* triclinic Y3Pt8Cu [P1], neutral Pt vacancy (site 4 of 4), 36-atom cell, from the pure elements: SevenNet-l3i5 (machine-learned potential) formation energy 1.47 eV
* tetragonal CuCd2InS4 [I-42m], (100) surface, 11.3 Å film: DFT (PBEsol) E_vac − E_VBM 4.95 eV
* hexagonal Hf6MnAs2 [P-62m], P on the As site, 1 in 6: DFT (PBEsol) density of states within about 0.4 eV of the Fermi energy 0.802 states/eV per atom, spin polarization ratio near the Fermi energy -0.64 %, net magnetic moment of the simulation cell (spin only) 2.536 Bohr magnetons, maximum local spin moment 0.673 Bohr magnetons
* orthorhombic Mg2SiO4 [Cmc21], Sc on the Mg site (4-fold site), 1 in 12: PET-OMat-S+D3(BJ) (machine-learned potential) ΔE_sub -0.34 eV